First-principles data

Task: estimate the r2SCAN result for orthorhombic AuFeSr<sub>2</sub>S<sub>4</sub> in Pmc2<sub>1</sub>, orthorhombic.
Answer: maximum local moment m<sub>max</sub> 3.56 μB, μ<sub>0M</sub> 0.00 T and magnetic energy difference ΔE = E<sub>other</sub> − E<sub>FM</sub> (lowest-energy other order) -220.5 meV per magnetic atom

Task: estimate the r2SCAN+U result for spinel Cu2GeO4 in I41/amd.
Answer: cell volume per atom 10.6 Å³ per atom

Task: estimate the r2SCAN+rVV10 result for monoclinic CaSnC<sub>2</sub>O<sub>6</sub> in P2<sub>1</sub>/c, monoclinic.
Answer: cell volume per atom 13.2 Å³ per atom

Q: What does r2SCAN+rVV10 give for monoclinic CdScCeH<sub>7</sub> in C2/m, monoclinic?
A: The density ρ is 4.42 g/cm³, the energy relative to the most stable decomposition products is 127 meV atom⁻¹, the cohesion energy is 3.01 eV atom⁻¹ and the D(E<sub>F</sub>) is 0.21 per eV per atom.

Task: estimate the r2SCAN result for the (110) surface of Ba2PaVO6 in Fm-3m (remark: may be polar).
Answer: surface energy σ 1.04 J/m²

Q: What does r2SCAN give for cubic MgK<sub>6</sub>Si<sub>8</sub> in Pa-3, cubic?
A: The ΔE<sub>f</sub> is -0.10 eV atom⁻¹.

Q: What does r2SCAN+rVV10 give for HoOCl in R-3m?
A: The ΔE<sub>f</sub> is -3.56 eV atom⁻¹.
In the lab, HoOCl (P4/nmm) shows a formation enthalpy of -239.2 kcal/mol (298 K).

Q: What does r2SCAN+rVV10 give for triclinic Ge<sub>2</sub>TeS<sub>6</sub> in P1, triclinic?
A: The cell volume per atom is 26.8 Å³ per atom.

Task: estimate the r2SCAN+rVV10 result for monoclinic IrScS<sub>3</sub> in C2/m, monoclinic.
Answer: ΔE<sub>f</sub> -1.31 eV atom⁻¹

Q: What does r2SCAN+U give for monoclinic CoNiYO<sub>4</sub> in P2<sub>1</sub>/m, monoclinic?
A: The maximum local moment m<sub>max</sub> is 2.86 μB, the μ<sub>0M</sub> is 0.00 T and the magnetic energy difference ΔE = E<sub>other</sub> − E<sub>FM</sub> (lowest-energy other order) is -87 meV per magnetic atom.

Q: What does r2SCAN give for Al2ZrN3 in R3m?
A: The density ρ is 4.65 g/cm³, the energy relative to the most stable decomposition products is 112 meV atom⁻¹ and the cohesion energy is 6.17 eV atom⁻¹.

Q: What does r2SCAN+rVV10 give for orthorhombic Cr<sub>2</sub>PtRb<sub>2</sub>Te<sub>4</sub> in Fmmm, orthorhombic?
A: The modulus of rigidity is 10 GPa and the E-modulus is 26 GPa.

Q: What does r2SCAN give for Hf4Fe7Co in P-3m1?
A: The maximum local moment m<sub>max</sub> is 2.61 μB, the μ<sub>0M</sub> is 0.98 T, the spin polarization ratio at the Fermi energy (absolute value) is 19 % and the magnetic energy difference ΔE = E<sub>other</sub> − E<sub>FM</sub> (lowest-energy other order) is 69 meV per magnetic atom.

Task: estimate the r2SCAN result for the (01-14) facet of trigonal AlGaZnAs<sub>2</sub>S in P3m1, trigonal.
Answer: surface energy σ 0.71 J/m²

Task: estimate the r2SCAN result for monoclinic AlPt<sub>2</sub>Mn<sub>2</sub>Si in P2<sub>1</sub>/m, monoclinic.
Answer: density ρ 10.35 g/cm³, energy relative to the most stable decomposition products 25 meV atom⁻¹, cohesion energy 5.08 eV atom⁻¹ and D(E<sub>F</sub>) 0.33 per eV per atom

Q: What does r2SCAN+rVV10 give for hexagonal AgBaSb in P6<sub>3</sub>/mmc, hexagonal?
A: The density ρ is 6.52 g/cm³, the energy relative to the most stable decomposition products is -105 meV atom⁻¹ and the cohesion energy is 3.66 eV atom⁻¹.